Crystal; Symmetry; Method; Result; observed
PtLaRbO₃; C2/m; DFT-HSE06; "calculated minimum vertical gap between the valence and conduction bands 2.81 eV; calculated band-gap energy (incl. SOC) 2.28 eV; calculated minimum direct band gap with spin-orbit coupling 2.68 eV"; -
CH3NH3SnBr3; Pm; DFT-HSE06; "calculated minimum vertical gap between the valence and conduction bands 1.27 eV; calculated band-gap energy (incl. SOC) 1.00 eV; calculated minimum direct band gap with spin-orbit coupling 1.00 eV"; -
In₂ScTlCl₆; R3̄; DFT-HSE06; "calculated minimum vertical gap between the valence and conduction bands 3.63 eV; calculated band-gap energy (incl. SOC) 3.47 eV; calculated minimum direct band gap with spin-orbit coupling 3.53 eV"; -
ZrAg₂TeO₆; Fm3̄m; DFT-HSE06; "calculated minimum vertical gap between the valence and conduction bands 3.72 eV; calculated band-gap energy (incl. SOC) 3.37 eV; calculated minimum direct band gap with spin-orbit coupling 3.71 eV"; -
PuNa₂KBr₆; R3; DFT-HSE06; calculated minimum vertical gap between the valence and conduction bands 3.56 eV; -
Cu₂BrCl; I4̄2d; DFT-r2SCAN; calculated minimum vertical gap between the valence and conduction bands 0.95 eV; -
HgGeSe; Pmn2₁; GW (G₀W₀@r²SCAN); "calculated minimum vertical gap between the valence and conduction bands 1.51 eV; quasiparticle residue at the top of the valence band 0.76; QP weight at the CBM 0.79; calculated band-gap energy (incl. SOC) 0.70 eV; calculated minimum direct band gap with spin-orbit coupling 1.43 eV"; -
CoBr₂·6H₂O; C2/m; DFT-HSE06; calculated minimum vertical gap between the valence and conduction bands 4.73 eV; -
AgY₃Na₂Se₆; C2/m; DFT-HSE06; "calculated minimum vertical gap between the valence and conduction bands 2.77 eV; calculated band-gap energy (incl. SOC) 2.50 eV"; -
Ti₂MgS₄; C2/m; DFT-HSE06; calculated minimum vertical gap between the valence and conduction bands 1.16 eV; -
MnZnF₆; R3̄; GW (G₀W₀@r²SCAN); "calculated minimum vertical gap between the valence and conduction bands 5.48 eV; calculated band-gap energy (incl. SOC) 5.49 eV; separation of the spin-resolved valence band edges Ev↑ and Ev↓ 0.92 eV; absolute energy difference between the majority- and minority-spin CBMs 0.48 eV; quasiparticle residue at the top of the valence band 0.72; QP weight at the CBM 0.72"; -
PdMnBa₂O₆; R3̄m; r²SCAN+U; calculated minimum vertical gap between the valence and conduction bands 0.66 eV; -
TcZrSr₂O₆; P4/mmm; DFT-HSE06; calculated minimum vertical gap between the valence and conduction bands 3.08 eV; -
yttrium oxide (Y₂O₃); Pbca; DFT-r2SCAN; calculated minimum vertical gap between the valence and conduction bands 5.19 eV; Y2O3 (Ia-3): band gap = 5.6 eV (approximate value)
RuNa₄H₆; R3̄c; DFT-HSE06; "calculated minimum vertical gap between the valence and conduction bands 3.45 eV; calculated band-gap energy (incl. SOC) 3.35 eV"; -
Os₄CeB₄; P4₂/n; DFT-r2SCAN; "calculated minimum vertical gap between the valence and conduction bands 0.06 eV; calculated band-gap energy (incl. SOC) 0.00 eV"; -
PtB2S4O16; P-1; DFT-HSE06; "calculated minimum vertical gap between the valence and conduction bands 4.48 eV; calculated band-gap energy (incl. SOC) 4.30 eV; calculated minimum direct band gap with spin-orbit coupling 4.30 eV"; -
BeP; C2/m; DFT-HSE06; "calculated minimum vertical gap between the valence and conduction bands 2.25 eV; calculated band-gap energy (incl. SOC) 0.73 eV"; -
K₂Mn₂P₂O₇F₂; Pbcn; r²SCAN+U; calculated minimum vertical gap between the valence and conduction bands 3.86 eV; -
Y2CuB4O10; P21/c; DFT-HSE06; calculated minimum vertical gap between the valence and conduction bands 3.94 eV; -
FeInF6; R-3; DFT-HSE06; calculated minimum vertical gap between the valence and conduction bands 5.20 eV; -
ScTl₂CsF₆; P2₁/c; DFT-r2SCAN; "calculated minimum vertical gap between the valence and conduction bands 4.70 eV; calculated band-gap energy (incl. SOC) 4.51 eV"; -
rubidium astatide (RbAt); Fm3̄m; DFT-HSE06; "calculated minimum vertical gap between the valence and conduction bands 3.95 eV; calculated band-gap energy (incl. SOC) 3.04 eV; calculated minimum direct band gap with spin-orbit coupling 3.04 eV"; -
C₁₅H₁₃ClN₄O₄; P1̄; r²SCAN+rVV10; calculated minimum vertical gap between the valence and conduction bands 3.03 eV; -
MnRbP₂O₇; P2₁/c; DFT-HSE06; calculated minimum vertical gap between the valence and conduction bands 3.13 eV; -
thallium cadmium triiodide (TlCdI₃); Pnma; r²SCAN+rVV10; "calculated minimum vertical gap between the valence and conduction bands 2.51 eV; calculated band-gap energy (incl. SOC) 2.16 eV"; -
TcNa₄N₃; Cc; DFT-HSE06; "calculated minimum vertical gap between the valence and conduction bands 3.00 eV; calculated band-gap energy (incl. SOC) 2.90 eV"; -
C3H7KN8O4; P-1; DFT-HSE06; "calculated minimum vertical gap between the valence and conduction bands 4.29 eV; calculated band-gap energy (incl. SOC) 4.29 eV"; -
InFe₂Br₆Cl₂; P1; r²SCAN+U+rVV10; calculated minimum vertical gap between the valence and conduction bands 1.01 eV; -
Rh₂CuF₁₁; Iba2; DFT-HSE06; calculated minimum vertical gap between the valence and conduction bands 0.56 eV; -
PaNa₃Ge₂S₆; C2/m; DFT-HSE06; "calculated minimum vertical gap between the valence and conduction bands 2.35 eV; calculated band-gap energy (incl. SOC) 2.14 eV; calculated minimum direct band gap with spin-orbit coupling 2.22 eV"; -
Na2NpVO6; C2/m; DFT-HSE06; calculated minimum vertical gap between the valence and conduction bands 2.73 eV; -